MACE-MPA-0 (machine-learned potential) gives MgCo$_6$Ga$_6$ in P6/mmm a ΔH$_f$ of -0.21 eV atom⁻¹.